DFT results

Task: estimate the r²SCAN result for GaAlAs₂ (space group P-4m2) with 6.25% of the As atoms replaced by Te (1.4×10²¹ cm⁻³) (ordered alloy phase, periodic dopants in the neutral charge state, lattice vectors of the r2SCAN-relaxed undoped host) (remark: not checked against measurements; rough, as the carriers share unlike valleys).
Answer: average relative change in lattice parameter for an unconstrained cell 0.628 %, fractional change in the c lattice constant if the supercell were relaxed 0.740 %, basal-plane strain upon cell relaxation 0.572 %, solute lattice expansion coefficient (linear strain per solute number density) 4.59 Å³ and calculated energy gap change attributable purely to doping-induced lattice strain -0.063 eV

Q: What does RPBE//rev-vdW-DF2 give for SiH₂CH₃ on Si-terminated tetragonal MoSi₂(112) with 6.5 preadsorbed Br atoms per nm² (simulation cell of 1.24 nm² in the surface plane) (remark: the same calculation in rev-vdW-DF2 missed its lab check on clean surfaces; the surface itself rearranges; the layer rearranges into a higher form than its reference, and a lower one may exist; the layer has a lower arrangement that the search missed)?
A: The formation energy w.r.t. CH₄(g) + SiH₄(g) + H₂(g) is 1.28 eV and the ΔE_ads relative to the clean surface (positive = weaker adsorption) is 1.44 eV.

Task: estimate the r2SCAN+rVV10 result for the band of the symmetric C-H stretch of CH3 bonded to C (mixed with the symmetric C-H stretch of CH2 bonded to two C; one mode per cell) at the reacting site after the step O-H* + Si(nPr)Cl3 → O-Si(nPr)Cl2* + HCl on hydroxylated (-111)-oriented monoclinic HfO₂ surface with 2.3 × 10¹⁴ terminal and 2.3 × 10¹⁴ bridging OH per cm² (lateral cell size 1.3 nm²) (remark: such values missed their lab check in r2SCAN+rVV10; the product may have lower forms).
Answer: harmonic normal-mode frequency 3009 cm^-1, anharmonic wavenumber ν̃_anh (Morse approximation) 2879 cm^-1 and ν̃_harm with H replaced by ²H 2162 cm^-1

Task: estimate the TASK on r2SCAN+rVV10 geometries result for HfS₂(P-3m1):Nb_Hf 11.1%, 1.7×10²¹ cm⁻³ (bulk layered host at its undoped r2SCAN+rVV10 lattice constants, regularly spaced neutral dopants, without spin-orbit effects) (remark: not checked against measurements; its carriers are neither clearly free nor bound).
Answer: calculated average energy of the lowest majority-spin Nb d gap state above the VB edge 1.23 eV, calculated bottom of the lowest majority-spin Nb d level in the gap (above the valence band edge) 1.04 eV, calculated maximum energy of the lowest majority-spin Nb d band in the gap relative to the valence band maximum 1.46 eV, lowest majority-spin Nb-d gap level occupancy 49 % and share on Nb of the lowest majority-spin Nb d level in the gap 63 %

Q: What does HSE06 on r2SCAN geometries give for a Ga atom (with a share of the trapped electrons; neighbours O at 1.89, 1.91 and 2.00 Å; nearest metal Ga at 2.46 Å; 2.48 Å from the defect) at interstitial H (charge -1; as a hydroxyl; nearest metals Ga at 2.5 Å, Ga at 2.6 Å, Ga at 3.1 Å, Ga at 3.1 Å and Ga at 3.2 Å) in amorphous Ga₂O₃ (remark: such values missed their lab check; a learned potential made the glass; metals trap two of the electrons; includes a lasting rearrangement of the glass)?
A: The ⁷¹Ga C_Q is 31.8 MHz and the ηQ is 0.52.

Task: estimate the r2SCAN ΔSCF on r2SCAN+rVV10 geometries result for an N atom (bonded to 2 H and C, and to La of the surface; donating 2 H bonds to O) of intact adsorbed aniline on hydroxylated hexagonal La₂O₃(0001) with a surface OH concentration of 10.0 × 10¹⁴ cm⁻² (adsorption density 0.83 nm⁻²) (remark: not checked against measurements; one of several forms of this termination; the surface is metastable, as it has a lower form; a bond of the surface opens; a little less sure, as it converged slowly).
Answer: ΔEB(N 1s) relative to N bound to 2 H and C in aniline vapor -2.00 eV and final-state (screening) part of the N 1s shift (relative to N bonded to 2 H and C in gaseous aniline) -1.56 eV

Task: estimate the r2SCAN+rVV10 result for the reaction SbH3(g) → SbH2* + H* (dissociative adsorption; SbH2 goes to the In atom and H to the P atom) at two bonded surface atoms (bare In and bare P) on clean InP(110) (1.47 nm² cell) (remark: its k-points omit Γ, so the gap may be too wide).
Answer: energy of the slab's highest occupied state with respect to vacuum prior to reaction -5.61 eV and energy of the slab's lowest unoccupied state relative to the vacuum level before reaction -3.66 eV

Task: estimate the HSE result for the Mg_In–Mg_In complex in bixbyite indium oxide (lowest-energy configuration for each charge state) (remark: the pair may not be bound; its two charges lie on unlike sites or axes; not checked against measurements).
Answer: E(0/-2) - E_VBM 1.66 eV, pressure coefficient of ε(0/-2) − EV 3 meV/GPa and pressure coefficient of EC − ε(0/-2) 34 meV/GPa

Task: estimate the r2SCAN+rVV10 result for the reaction O-SiHCl2* + OH → O-SiCl2(OH)* + H (ligand's substitution by a radical; following O-H* + SiHCl3 → O-SiHCl2* + HCl; the grafted Si is bonded to one O of the surface) on (101)-oriented alpha-cristobalite SiO₂ with a silanol number of 4.9 OH/nm2 (all single silanols) (periodic cell with a 1.63 nm² cross section).
Answer: Δμ⊥ per cell after the step vs. the surface before it (positive outward, any gas product removed) -0.27 e Å

Q: What does r2SCAN+rVV10//rev-vdW-DF2 give for Ti(CH₃)Cl₂* → Ti(CH₃)Cl* + Cl* on the Si/Ti-terminated C54-TiSi₂(131) surface (lattice parameters a < b < c) (remark: this method puts whole depositions too far uphill)?
A: The ΔEr (each adsorbed species calculated separately) is -0.07 eV.

Q: What does r2SCAN+rVV10 give for a surface Zn atom (bonded to 3 O, and to N of the adsorbate; 0.1 Å above the adsorbate-free surface's top heavy atom; one of 2 alike) beside the adsorbed product of the step SiH2(NEt2)2 → SiH2(NEt2)* + NEt2* on bare wurtzite ZnO(10-10) (coverage 0.75 per nm²) (remark: the product may have lower forms)?
A: The minimum Zn–O bond length is 1.93 Å, the largest bonded Zn–O distance is 2.02 Å and the surface–adsorbate Zn–N bond length is 2.08 Å.

Task: estimate the rev-vdW-DF2 result for Al(N(CH₃)₂)3I* → Al(N(CH₃)₂)3* + I* on the Al/Cu-terminated η2-CuAl(001) surface (axis setting b < c < a).
Answer: r(Al···I) of the scissile bond in the transition structure 2.82 Å, TS imaginary mode frequency with a frozen slab (absolute value) 21 cm^-1, net charge on the adsorbate at the saddle point (Bader partitioning) -1.02 e and ΔE_ZPE‡ for the forward reaction -0.08 eV

Task: estimate the RPBE on r2SCAN geometries result for amorphous Ru₅₀Zr₅₀ with one added Au atom (atom relaxed after insertion at the largest voids, unweighted mean over sites) (remark: not checked against measurements; a learned potential made the glass).
Answer: E_sol (ref. bulk Au) -0.33 eV and dissolution energy at the saddle point of the lowest-barrier hop, relative to bulk Au 0.59 eV

Task: estimate the r2SCAN with semicore states result for an O atom (bonded to 1 In and 2 Ga at 1.85 to 2.22 Å) in a-InGaZnO (In:Ga:Zn = 2:3:1) (pristine structure from quench run 8) (remark: such values missed their lab check; a learned potential made the glass).
Answer: ¹⁷O quadrupolar coupling constant C_Q 4.54 MHz

Task: estimate the r²SCAN result for the junction of (110)-oriented bcc V with (111)-oriented fcc Ir (bottom-up, matched 15:14 in-plane cells, ≤ 1.8% lattice strain, aligned close-packed directions) (remark: an idealized interface).
Answer: plane-to-plane distance from the top layer of the lower vanadium to the bottom layer of the upper iridium 2.13 Å and closest V–Ir contact between the vanadium below and the iridium above 2.49 Å

Q: What does r2SCAN+rVV10//rev-vdW-DF2 give for CHCHCCO adsorbed on Rh(100) (remark: the same calculation in rev-vdW-DF2 missed its lab check)?
A: The formation energy w.r.t. CH₄(g) + H₂O(g) + H₂(g) is 4.57 eV.

Task: estimate the HSE06 at r2SCAN's lattice result for the Hᵢ–v_N complex in 2H-aluminum nitride (charge -2, Cs symmetry, local vibrational mode: the 2nd highest of 3).
Answer: mode frequency (harmonic) 1440 cm^-1

Task: estimate the r²SCAN result for Pt at the (11-22)[1-100] symmetric tilt grain boundary in hcp Ru (most stable site, one solute atom per 0.95 nm²).
Answer: nearest Ru neighbour distance from the Pt solute 2.66 Å, Bader partial charge of the Pt impurity atom -0.58 e and Voronoi volume of the Pt solute 14.6 Å³

Q: What does DD-r2SCAN give for interstitial C next to interstitial H in C (Fd-3m) (net spin 0 μB at charge +1 and 1 μB at charge 0) (remark: such values missed their lab check)?
A: The E(q = +1, Req of q = 0) − E(q = +1, Req of q = +1) is 0.11 eV, the HR factor, q = +1, starting at the q = 0 geometry is 1.2, the effective phonon frequency ħΩ for charge state +1 in the +1/0 configuration coordinate diagram is 90 meV, the E(q = 0, Req of q = +1) − E(q = 0, Req of q = 0) is 0.12 eV, the HR factor, q = 0, starting at the q = +1 geometry is 1.3 and the effective phonon frequency ħΩ for charge state 0 in the +1/0 configuration coordinate diagram is 92 meV.

Task: estimate the r²SCAN result for C on Si's site near the interface of SiO2 on the polar faces of 4H-SiC (1.4 Å into the 4H-SiC from interface 2, the C face, (000-1), of 4H-SiC against SiO2) (remark: one site in one model; a metastable level in HSE06; includes a wider rearrangement of the stack; the same calculation in HSE06 missed its lab check).
Answer: defect level (+2/+1) above EV of 4H-SiC 0.66 eV

Q: What does r²SCAN give for MgZnO₂ (Pmc21) with Mo replacing 6.25% of the Zn atoms, i.e. 1.3×10²¹ Mo atoms per cm³ (ordered alloy, periodic array of neutral dopants, at the undoped r2SCAN lattice, site symmetry 1, no spin-orbit coupling) (remark: not checked against measurements; another form is close in energy, and other methods may prefer it; dopant states pin the Fermi level, so the carrier count is an estimate)?
A: The supercell magnetic moment per dopant atom is 3.93 μB, the Mo local moment is 2.74 μB and the magnetic moment on the atoms neighboring Mo is 0.29 μB.

Task: estimate the r²SCAN result for amorphous TiSi₂O₆ with one added Rh atom (q = 0, average of the lowest-energy sites of the cells) (remark: not checked against measurements; a learned potential made the glass).
Answer: E_sol (ref. bulk Rh) 2.56 eV and solution energy referenced to the isolated Rh atom -2.85 eV

Q: What does r2SCAN on HSE06 geometries give for W_Ga in cubic gallium phosphide (charge +1, spin 1, about Td symmetry, nucleus: P with 1 W at 2.36 Å and 3 Ga at 2.40 Å, 2.36 Å from the atom with the most spin, mean of 4 alike) (remark: the isotropic part lacks core polarization)?
A: The isotropic hfcc a(³¹P) is -41.7 MHz and the anisotropic part of the ³¹P hyperfine tensor, (A∥ − a_iso)/2 is -2.80 MHz.

Q: What does PBEsol on r2SCAN+rVV10 geometries give for a free-standing Hf₀.₅Zr₀.₅O₂ slab (parent phase: polar orthorhombic Pca21, orientation: (011), cation layers: 8) (c polar axis, Hf and Zr ordered in alternate planes, -3% biaxial in-plane strain, 1 pairs of OH⁻ (positive face) and H⁺ (negative face) per 35 Å² cell) (remark: not checked against measurements; the bare film is only metastable; it may have no barrier to the lower form; only metastable)?
A: The total-energy change per pair of compensating surface charges, relative to the bare film, with H₂O consumed (negative if favored) is -4.178 eV.

Q: What does r²SCAN give for a single C atom inserted into amorphous Ta₄N₅ (averaged over supercells, no ZPE correction) (remark: not checked against measurements; a most stable site has a host atom moved to another place, and a lower one may have been missed; a cell of the glass isn't fully settled; a learned potential made the glass)?
A: The dissolution energy at the most stable site, per atom, with diamond as reference is -0.68 eV.

Task: estimate the HISS result for a V_O + NH complex near the a-SiO₂/a-InGaZnO₄ interface (a-InGaZnO₄ side of interface 1, d = 2.2 Å) (remark: one site in one model; a lower structure may be missing; includes a wider rearrangement of the stack; not checked against measurements).
Answer: NH-radical binding energy (bound if >0), q = +2 before and after binding 2.32 eV

Q: What does RPBE//rev-vdW-DF2 give for NiCl/I-covered δ-Ni₂Si(100) (b < a < c, Ni-terminated, 5.7 I/nm²) (simulation cell of 1.05 nm² in the surface plane) (remark: the same calculation in rev-vdW-DF2 missed its lab check on clean surfaces)?
A: The E_form (ref. Ni(s), HCl(g), H₂(g)) is -0.71 eV and the ΔE_ads relative to the clean surface (positive = weaker adsorption) is 0.31 eV.

Task: estimate the r2SCAN+rVV10 result for the etch step (*Si)(*SiH)2SiH + H(g) → Si-H-Si, with the radical bridging the two atoms whose bond has parted (H• breaking the Si-Si chain bond) on Si(110) with a single hydrogen atom chemisorbed on each first-layer silicon atom (periodic slab with a lateral area of 1.25 nm²).
Answer: ZPE correction to ΔE_rxn (product relative to separated reactants) 0.10 eV

Task: estimate the rev-vdW-DF2 result for an ordered monolayer of the amine C4H11N (R-NH2 → RNH2*, R = butyl) on clean Cu(110) (molecular coverage 3.72 nm⁻², 1 per periodic cell) (remark: this kind of calculation missed its lab check; such changes were mostly too negative; a thicker slab binds a little more weakly).
Answer: ΔΦ -2.09 eV

Task: estimate the r2SCAN with HSE06 band edges result for Bi_Nb in ferroelectric lithium niobate (R3c, No. 161) (remark: spin-orbit coupling matters here, and is left out; the host's gap is unsure).
Answer: E(0/-2) - E_VBM 2.83 eV and E_CBM - E(0/-2) 2.21 eV

Task: estimate the r²SCAN result for calcium diffusion by exchange with a vacancy in niobium carbide (Fm-3m, No. 225) (substitutional on the Nb site, paired with V_Nb) (remark: this method missed its lab check).
Answer: Ea for diffusion at constant cv 4.96 eV

Task: estimate the r2SCAN on HSE06 geometries result for the Cd_Ga–Cd_Ga complex in wurtzite gallium nitride (charge +1, spin 3/2, about C1 symmetry, nucleus: Cd with 4 N at 2.12 to 2.23 Å, part of the defect, 2.17 Å from the atom with the most spin).
Answer: spin density integrated over the atom's Voronoi cell 0.058 electrons